First-principles data

Compound & Space group & Case & experiment & Functional & Transition level above valence band (+1/0) [eV] & Pressure coefficient of the transition level's height above the valence band (+1/0) [meV/GPa] & Pressure coefficient of the transition level's depth below the conduction band (+1/0) [meV/GPa] \\
\hline
diamond cubic Si & #227 & N substitutional (N$_{Si}$), charge-state-specific ground-state geometry & Si (Fd-3m): defect level below the conduction band = 0.19 eV (for N, donor) & DFT-r2SCAN & 0.16 & 43 & -60 \\